Calculated properties

We ran r²SCAN on interstitial Cd in TaC in Fm3̄m (remark: not checked against measurements; it pushes an atom of C off its site) and found that its solution energy of Cd relative to bulk Cd is 12.15 eV. When Cl bound to the N vacancy in Nb₄N₃ in I4/mmm (lowest-energy N site, Cl coordinated by 6 Nb and 8 N, vacancy formation energy included, Cl referenced to Cl₂ gas and N to the pure element) is calculated with PBEsol on rescaled r²SCAN geometries (remark: not checked against measurements), the dissolution energy neglecting zero-point vibrations is 4.19 eV and the solution energy E_sol with r²SCAN ZPE is 4.23 eV. When a substitutional Bi impurity at the Nb site in Nb₂N in P3̄1m (element-rich limits at μ_i = μ_i(pure element) or where a vacancy formation energy reaches zero, other compounds neglected) is calculated with RPBE on r²SCAN geometries (remark: not checked against measurements), the dissolution energy of Bi from bulk Bi (Nb-rich) is 4.66 eV and the dissolution energy of Bi from bulk Bi (N-rich) is 3.45 eV.